DFT results

1. the reactant complex of the gas-phase abstraction Ru(chd)(CO)3 + NH2 → Ru(cyclo[CH2CHCHCHCHCH])(CO)3 + NH3, doublet; chd: 1,3-cyclohexadiene: ωB97X-D3(BJ) C-H distance (bond that the reaction breaks) 1.10 Å, C-H Mayer bond order (bond that the reaction breaks) 0.94, N-H distance (bond that the reaction forms) 2.57 Å, N-H Mayer bond order (bond that the reaction forms) 0.00
2. reactant complex of the gas-phase abstraction Ta((CH3)3CN)(N(CH3)2)3 + H → Ta((CH3)3CN)(CH3NCH2)(N(CH3)2)2 + H2, doublet state: ωB97X-D3(BJ) C-H distance (bond that the reaction breaks) 1.10 Å, C-H Mayer bond order (bond that the reaction breaks) 0.94, H-H distance (bond that the reaction forms) 2.83 Å, H-H Mayer bond order (bond that the reaction forms) 0.00
3. saddle point of the gas-phase Si(CH<sub>3</sub>)<sub>3</sub>(OCH<sub>3</sub>) + Si(O)(OSiH<sub>3</sub>)<sub>3</sub> → Si(CH<sub>2</sub>)(CH<sub>3</sub>)<sub>2</sub>(OCH<sub>3</sub>) + Si(OH)(OSiH<sub>3</sub>)<sub>3</sub> reaction, doublet path; second reactant: a molecular model of a non-bridging oxygen, which is an Si-O radical; surface modeled: silica: ωB97X-D3(BJ) C-H distance (breaking bond) 1.16 Å, C-H Mayer bond order (breaking bond) 0.76, O-H distance (forming bond) 1.46 Å, O-H Mayer bond order (forming bond) 0.21
4. transition state of the gas-phase abstraction Rh(cod)Cp + CH3 → Rh(cyclo[CH2CH2CHCHCH2CHCHCH])Cp + CH4, doublet path; cod: 1,5-cyclooctadiene: ωB97X-D3(BJ) C-H distance (breaking bond) 1.28 Å, C-H Mayer bond order (breaking bond) 0.56, C-H distance (forming bond) 1.44 Å, C-H Mayer bond order (forming bond) 0.48
5. the gas-phase abstraction Ru(EtCp)(dmpd) + H → Ru(cyclo[C(CH2CH2)CHCHCHCH])(dmpd) + H2, dmpd: 2,4-dimethylpentadienyl: ωB97X-D3(BJ) C-H distance (reacting bond in the first reactant) 1.10 Å, C-H Mayer bond order (reacting bond in the first reactant) 0.97, Hirshfeld charge on the Ru in the first reactant 0.34 e, Hirshfeld charge on the C at the reaction site in the first reactant -0.12 e
6. the gas-phase abstraction Cu(acac)2 + OH → Cu(CH3C(O)CHC(CH2)O)(acac) + H2O, acac: acetylacetonate: ωB97X-D3(BJ) C-H distance (reacting bond in the first reactant) 1.10 Å, C-H Mayer bond order (reacting bond in the first reactant) 0.95, Hirshfeld charge on the Cu in the first reactant 0.65 e, Hirshfeld charge on the C at the reaction site in the first reactant -0.11 e
7. reactant complex of the gas-phase abstraction Ru(EtCp)2 + CH3 → Ru(cyclo[C(CH2CH2)CHCHCHCH])(EtCp) + CH4, doublet state: ωB97X-D3(BJ) C-H distance (bond that the reaction breaks) 1.10 Å, C-H Mayer bond order (bond that the reaction breaks) 0.97, C-H distance (bond that the reaction forms) 3.52 Å, C-H Mayer bond order (bond that the reaction forms) 0.00
8. gas-phase abstraction Ni(EtCp)2 + H → Ni(cyclo[C(CHCH3)CHCHCHCH])(EtCp) + H2: ωB97X-D3(BJ) C-H distance (reacting bond in the first reactant) 1.10 Å, C-H Mayer bond order (reacting bond in the first reactant) 0.94, Hirshfeld charge on the Ni in the first reactant 0.22 e, Hirshfeld charge on the C at the reaction site in the first reactant -0.07 e